Calculated properties

reaction Ru(MeCp)2* → Ru(MeCp)* + (MeCp)* on Ru(0001) precovered with 7.5 CO per nm², slab cell with a surface area of 1.59 nm² by rev-vdW-DF2 (remark: this method missed its lab check on clean surfaces' barriers; the clean surface was searched harder than the layer; the clean surface's value is doubtful) → transition-state energy relative to that on the clean surface, both referenced to the gas phase -0.21 eV
β-Si3N4(0001) with NH2 and NH coverages of 6.0 and 6.0 nm⁻², band of the bend of NH bonded to two Si (mixed with the rock of NH2 bonded to Si; the lower in wavenumber of 2 such; one mode per cell) at the reacting site before the step N-MoF5* + N2H4 → N-MoF4(NHNH2)* + HF (earlier: MoF6 binds at N-H and loses F as HF; one surface proton had also moved), 1.5 nm² per periodic cell by r²SCAN+rVV10 (remark: such values missed their lab check in r2SCAN+rVV10) → harmonic frequency ω 807 cm-1
amorphous In-Ga-Zn oxide (In:Ga:Zn = 1:3:6), O atom (neighbours Ga at 1.94 Å (which has 4 O), Zn at 2.00 Å (5 O), Zn at 2.03 Å (4 O), In at 2.17 Å (5 O); 2.52 Å from the defect) at an O vacancy (charge +2; the missing O was bonded to 1 In, 1 Ga and 2 Zn; nearest metals Ga at 2.2 Å, Zn at 2.2 Å, Zn at 2.3 Å, In at 2.5 Å and Zn at 2.9 Å) by LAK on r²SCAN geometries (remark: such values missed their lab check; a learned potential made the glass) → ¹⁷O C_Q 3.23 MHz, quadrupolar asymmetry parameter ηQ 0.48
CH3C(CH)CH3* → CH3C(C)CH3* + H* on the Al-terminated D0₂₃ ZrAl3(110) surface by rev-vdW-DF2 → C-H bond length in the transition state (breaking bond) 1.65 Å, ν_imag of the transition state (magnitude, slab frozen) 947 cm-1, net Bader charge of the adsorbate at the transition state -1.85 e, ΔE_ZPE‡ for the forward reaction -0.19 eV
hydrogen-free a-SiOC containing 9 at.% carbon (Si42C10O64 cell), reaction Si-O + H2S → Si-SH + H-O of one molecule with one Si-O bond, precursor complex at one typical site, r(Si–O) = 1.66 Å, first shell of attacked Si: 3 O + 1 C, of leaving O: 2 Si, θ(Si–O–Si) = 129° by r²SCAN+rVV10 (remark: the glass is a bond-switching model) → Si(attacked)–O(leaving) distance 1.65 Å, distance of the molecule's sulfur atom from the attacked silicon atom 4.62 Å, distance of the transferred hydrogen atom from the molecule's sulfur atom 1.34 Å, distance between the leaving O and the transferred H 3.84 Å
beta-gallium oxide (space group No. 12), C_O-Li_Ga, charge +2, at a 6-fold site of Ga, 3-fold site of O and a 4-fold site of O, C1 symmetry, local vibrational mode: the 3rd highest of 3 by HSE06 at r²SCAN's lattice (remark: its lab check passed, but had no case like this; the structure may be metastable in r2SCAN; may lie within the host's longitudinal optical band) → harmonic frequency ω 846 cm-1
amorphous indium gallium zinc oxide with an atomic ratio of In:Ga:Zn = 2:1:3, O atom (neighbours Ga at 1.84 Å (which has 4 O), Zn at 2.00 Å (5 O), Zn at 2.05 Å (4 O), Ga at 2.14 Å (5 O)), non-defective cell, melt-quench realization 7, spectrum broadened by 1 eV, photon energies calibrated using the experimental ZnO peak by r²SCAN with half a core hole (remark: not checked against measurements; a learned potential made the glass) → O K-edge XANES peak height (absolute cross section, peak 1 of 3) 0.83 Mb, O K-edge XAS peak cross-section (peak 2 of 3) 0.71 Mb, O K-edge XAS peak height (absolute cross section, 3rd of 3 peaks) 1.19 Mb
amorphous In-Zn mixed oxide with a molar In-to-Zn ratio of 5:1, O atom (bonded to 4 In; 3.90 Å from the defect) at interstitial H (charge +1; as a hydroxyl; nearest metals In at 2.7 Å, Zn at 2.7 Å, In at 2.8 Å, In at 2.9 Å and In at 3.2 Å) by r2SCAN (remark: not checked against measurements; a learned potential made the glass; includes a lasting rearrangement of the glass; without the cell's charged background, about 0.2 eV higher per unit of positive charge; with the core hole its sign may differ) → initial-state O 1s core-level shift (CLS) from the mean O binding energy in the defect-free film 0.46 eV, initial-state contribution to the O 1s binding energy shift, referenced to the same atom with no defect present 0.40 eV
the gas-phase silylation Ru(CH2CHCH2)2(cod) + SiH4 → Ru(CH2CHCH2)(SiH3)(cod) + CH3CHCH2, cod: 1,5-cyclooctadiene by ωB97M-V//ωB97X-D3(BJ) (remark: not checked against measurements; part of the path wasn't followed, so the barrier may be higher) → H(TS) − H(separated reactants) at 298 K on the singlet (S = 0) surface 72.7 kJ mol⁻¹
amorphous Ga-Zn mixed oxide with a molar Ga-to-Zn ratio of 1:1, O atom (bonded to 1 Ga and 2 Zn; 3.72 Å from the defect) at interstitial H (charge -1; as H on metal; nearest metals Ga at 1.5 Å, Zn at 2.1 Å, Ga at 2.7 Å, Zn at 2.9 Å and Ga at 3.1 Å) by r2SCAN (remark: such values missed their lab check; a learned potential made the glass; usually not the lowest form at this charge) → ¹⁷O C_Q 5.02 MHz, quadrupolar asymmetry parameter ηQ 0.09
decomposition of adsorbed Ti(CH3)Cl3 to adsorbed Ti(CH3)Cl2 and adsorbed Cl on silicon-terminated C54 TiSi2(111) with 5.9 preadsorbed iodine atoms per square nanometer, slab cell with a surface area of 1.36 nm² by harmonic transition-state theory on r²SCAN+rVV10//rev-vdW-DF2 (remark: the same calculation in rev-vdW-DF2 missed its lab check on clean surfaces' barriers; the layer has a lower arrangement that the search missed; any barrier to entering the layer is left out; may be too fast, as any rise to the separated fragments isn't counted) → log10 of the reactive sticking coefficient at 300 °C, neglecting site blocking by the layer -4.4
amorphous indium gallium zinc oxide with an atomic ratio of In:Ga:Zn = 2:1:1, Zn atom (bonded to 5 O; 2.20 Å from the defect) at an O vacancy (charge 0; the missing O was bonded to 2 In, 1 Ga and 1 Zn; nearest metals Ga at 2.2 Å, Zn at 2.2 Å, In at 2.3 Å, In at 2.6 Å and In at 3.0 Å) by HSE06 on r²SCAN geometries (remark: such values missed their lab check; a learned potential made the glass; includes a lasting rearrangement of the glass) → C_Q (e²qQ/h) of ⁶⁷Zn 26.0 MHz
transition state of the gas-phase ligand exchange MoO2I2 + Al(N(CH3)2)3 → MoO2(N(CH3)2)I + Al(N(CH3)2)2I, singlet pathway, elementary step 1 of 2 by ωB97X-D3(BJ) → r_Al–I (bond formed during the reaction) 3.55 Å, Mayer bond order of the new Al–I bond made by the reaction 0.04
a-Hf2Si2O5N2, reaction Si-N + H2 → Si-H + H-N of one molecule with one Si-N bond, at one 1.68 Å bond picked as typical, with the attacked Si bonded to 2 O and 2 N, and the leaving N to 2 Si and 1 Hf at angles of 126° and 134° to the bond by r²SCAN+rVV10 (remark: a learned potential made the glass; the attacked bond doesn't fully break) → zero-point energy correction to the reaction energy (relative to the free gas and the empty glass) 0.28 eV
the gas-phase protolysis HfFI3 + HI → HfI4 + HF by ωB97M-V//ωB97X-D3(BJ) → Eckart tunneling correction factor for the highest transition state at 100 °C 1.4, Eckart tunneling correction factor for the highest transition state at 200 °C 1.2, Eckart tunneling correction factor for the highest transition state at 300 °C 1.1, Eckart tunneling correction factor for the highest transition state at 400 °C 1.1
gaseous MnCp(NH3), name: ammine(cyclopentadienyl)manganese by ωB97M-V//ωB97X-D3(BJ) (remark: not checked against measurements) → electron affinity (adiabatic, anion in loosely held pieces) 0.37 eV
hydroxylated hexagonal La2O3(0001), with 10.0 OH per nm², loss peak (mostly the O-H stretch of weakly hydrogen-bonded OH bonded to three La; the higher in wavenumber of 2 such) in the infrared difference spectrum (after less before, reacting groups only, field normal to the surface, 20 cm-1 line width) of the step O-H* + O-HfCl3* → (O)2HfCl2* + HCl (earlier: HfCl4 binds at O-H and loses Cl as HCl), 1.2 nm² cell by r²SCAN+rVV10 (remark: not checked against measurements; one of several forms of this termination; the product may have lower forms) → magnitude of the negative IR difference peak per cell, as the intensity of one line of equal height 36 km/mol
CoSi2 (space group Fm-3m), In on Co's site, rich limits set by the pure elements or spontaneous vacancies, ignoring other compounds by RPBE on r²SCAN geometries (remark: not checked against measurements) → defect formation energy of dissolved In, Co-rich chemical potentials, bulk In reference 4.03 eV, defect formation energy of dissolved In, Si-rich chemical potentials, bulk In reference 2.80 eV
an O vacancy holding one H in amorphous In-Ga-Sn oxide (In:Ga:Sn = 1:1:1), mean over sites by HSE06 (relaxed in HSE06) (remark: a learned potential made the glass; not checked against measurements; leaves out levels buried in the valence band, so may be too shallow; some of its traps are shallow in r2SCAN, and may ionise in a larger cell) → filled KS defect level referenced to the conduction-band minimum, charge -1 -0.97 eV
reaction Si(SiH3)(OH)2-SiH3 + HF (Si-Si cleavage, aqueous, Si cluster model), associative pathway, 6 additional explicit waters, etchant concentration 1 mol/L by r²SCAN-D4/SMD//B3LYP-D4 (remark: this method missed its lab check) → Gibbs free energy of the reactant complex relative to the separated reactants at 25 °C 8.9 kJ mol⁻¹, G_rel of the 1st TS (forming Si–F bond, 25 °C, zero at separated reactants) 48.4 kJ mol⁻¹, G_rel of the 1st intermediate (adduct, T = 25 °C, referenced to separated reactants) 38.7 kJ mol⁻¹, ΔG(separated reactants → Int2) at 25 °C, with the bond cleaved and a new substituent on the central atom 38.6 kJ mol⁻¹, Gibbs free energy of the product complex relative to the separated reactants at 25 °C -105.9 kJ mol⁻¹
an extra Mg atom in amorphous silicon oxycarbide with 9% C and no H, charge 0, mean over cells by r2SCAN (remark: the glass is a bond-switching model; charge or spin leaves the guest in some cells) → q_Bader(Mg) at the migration saddle 1.35 e, transition-state total magnetic moment for migration 0.0 μB, nearest-neighbour distance of Mg at the migration saddle point 2.29 Å, glass strain energy at the top of the migration barrier 5.19 eV
CH3CH(CH2)NCHCH surface species on NiSi(010) with Ni and Si in the outermost layer (axis lengths b < a < c) by rev-vdW-DF2 → minimum bond length from adsorbed-species carbon to surface silicon 1.85 Å, minimum bond length from adsorbed-species carbon to surface nickel 2.26 Å, minimum bond length from adsorbed-species nitrogen to surface silicon 1.80 Å, maximum C–C bond distance in the adsorbate 1.53 Å, longest C–N bond in the adsorbed species 1.49 Å
atomic F adsorbed on Al-terminated Ni2Al3(10-11) by detailed balance with unit sticking on rev-vdW-DF2 (remark: this method missed its lab check on binding energies) → log10 k_des (s⁻¹) at 200 °C -48.7, log10 k_des (s⁻¹) at 300 °C -37.7, log10 k_des (s⁻¹) at 400 °C -29.9
Al3Sc (space group Pm-3m), L12 structure, in shear on (001) along [100], other stresses relaxed by r2SCAN → shear stress (true) at 1.4% applied shear strain 1.21 GPa, shear stress (true) at 3.5% applied shear strain 2.94 GPa, shear stress (true) at 7% applied shear strain 5.51 GPa, shear stress (true) at 10.5% applied shear strain 7.70 GPa, shear stress (true) at 14% applied shear strain 8.76 GPa, shear stress (true) at 17.5% applied shear strain 9.55 GPa
2H-WS2 (P63/mmc) doped on the S site to I/(I + S) = 6.25% (2.3×10²¹ cm⁻³), layered crystal in bulk form, neutral dopant superlattice, r2SCAN+rVV10 cell parameters of the undoped host, SOC excluded by LAK on r²SCAN+rVV10 geometries (remark: not checked against measurements) → theoretical band gap Eg of the undoped host 1.193 eV
zinc-blende gallium arsenide, N_As-Zn_Ga, charge -1, atom: As with 3 Ga at 2.43 to 2.46 Å and 1 Zn at 2.51 Å, 2.5 Å from the defect by HSE06 ΔSCF on r²SCAN geometries (remark: such values missed their lab check; one k-point can split like atoms by about 0.3 eV) → ΔBE(As 3d) vs. defect-free bulk -0.54 eV
bare AlN (10-10) substrate, Al atom (bonded to 2 C, and to N of the surface) of intact adsorbed AlEt3, adsorbed at a surface density of 1.08 × 10¹⁴ per cm² by r²SCAN ΔSCF on r²SCAN+rVV10 geometries (remark: its lab check passed, but had no case like this; partly dissociated, with a bond stretched by over 18%; at best metastable, as a reacted form is lower) → Al 2p3/2 binding energy shift relative to the substrate peak 0.63 eV, initial-state part of BE(Al 2p3/2) − BE(substrate Al 2p3/2) 0.43 eV, final-state term of ΔEB(Al 2p3/2) relative to the substrate peak 0.20 eV
gas-phase dissociative electron attachment e⁻ + MoF5(hmds) → MoF4(hmds) + F⁻, hmds: bis(trimethylsilyl)amido by B2GP-PLYP-D3(BJ)//ωB97X-D3(BJ) (remark: not checked against measurements) → thermochemical reaction threshold ΔE(0 K) 0.08 eV
wurtzite gallium nitride, Fe_Ga-P_N, ground-state structure at each charge state q by DD-r²SCAN (remark: not checked against measurements) → lowest principal value of the force dipole tensor at defect charge q = -1, Fermi level at the top of the valence band (positive when it dilates the crystal) 20.0 eV, intermediate principal value of the force dipole tensor (elastic dipole, positive for dilation of the crystal) in the -1 charge state, EF at the valence band top 21.1 eV, maximum principal elastic dipole, charge -1, EF − E_VBM = 0 (positive for expansion) 21.2 eV
ZrSiO4 (space group I41/amd), La on Zr's site next to Y on Zr's site, in its lowest form at each charge by HSEsol (remark: the supercell may bias an open shell's anisotropy; not checked against measurements) → biaxial strain coefficient of the formation energy ((001) plane, tensile strain positive) in charge state +1, Fermi energy at the valence-band maximum -430 meV/%, strain derivative of the defect formation energy for uniaxial stress along [100] (tensile strain positive), charge state +1, EF at the VBM, minimum over defect orientations -226 meV/%, upper limit over orientations of the formation energy vs. tensile strain slope, uniaxial stress along [100], charge +1, Fermi energy at the valence band edge -181 meV/%
cyclo[CCHCHCHCH]/MoSi2(10-11) (hexagonal, Si termination) by r²SCAN+rVV10//rev-vdW-DF2 (remark: the same calculation in rev-vdW-DF2 missed its lab check) → formation energy referenced to gas-phase CH4 and H2 5.86 eV
hexagonal vanadium disilicide (VSi2) (space group No. 180), freestanding [2-1-10]-oriented nanowire, 1.17 nm in diameter,, modeled as a periodic V13Si26 cell of 39 atoms by r2SCAN (remark: partly reconstructed from the ideal cut; magnetic here, unlike the bulk, perhaps spuriously) → g(EF), electronic density of states per atom at the Fermi level 0.365 states/(eV atom)